Simulation summary

O2 adsorbed on the clean InAs(110) surface (molecular adsorbate, areal density 0.64 nm⁻²) was studied in rev-vdW-DF2//r2SCAN+rVV10 (remark: the same calculation in r2SCAN+rVV10 missed its lab check; a bond of the surface opens), where its E_ads (negative for stable adsorption) equals -1.07 eV.

A Cl atom (bonded to 3 Rh of the surface; one of 2 alike) of reacted WOCl4 (split into Cl2OW (on Rh) and 2 × Cl (on Rh)) on clean Rh(111) (at a coverage of 1.01/nm²) was studied in r2SCAN ΔSCF on r2SCAN+rVV10 geometries (remark: its lab check passed, but had no case like this; other products may be lower), where its Cl 2p3/2 BE (vs. EF, one-point calibration to experiment) equals 198.56 eV.

Within DD-PBE0 on HSE06 geometries, a substitutional iron dopant (FeC) in diamond (carbon) (charge -1, spin 1/2, about C3v symmetry, nucleus: C with 4 C at 1.52 to 1.55 Å, 3.97 Å from the atom with the most spin, mean of 3 alike) is found to have an isotropic ¹³C hyperfine coupling constant of 11.5 MHz, an anisotropic ¹³C HFC A_aniso (A∥ = A_iso + 2A_aniso) of 1.04 MHz and a spin density integrated over the atom's Voronoi cell of 0.008 electrons.

A Ge atom (bonded to 3 Ge at 2.53 to 2.64 Å; 0.0 Å from the defect's centre; 0.5 Å into the Ge from the interface) at a Ge dangling bond (backed by three Ge) (charge -1; 0.5 Å into the Ge from the interface) in a stack of nitrided GeO2/Ge(001) was studied in r2SCAN ΔSCF on HSE06 geometries (remark: atoms' shifts narrowly missed their lab check; one small model of the interface), where its Ge 2p binding energy shift with respect to the average in the interior of defect-free germanium equals -0.95 eV.